Calculated properties

Formula, Space group, System, Functional, Hole effective mass m_h* harmonically averaged over directions [m0]
Cd4SeTe3, Cm, (100)-plane biaxial strain: +1.2%, mBJ, 0.354